Calculated properties

compound  space group  functional  reflection dip wavelength λ_dip [nm]  reflectance at the dip [%]
MgRh3B  P63/mmc  r2SCAN  740  56
Hf4Ir5Zn  P4/mmm  r2SCAN  500  41
Mg6GaO8  Fm-3m  r2SCAN  570  2
InPd2Ti  P63/mmc  r2SCAN  490  46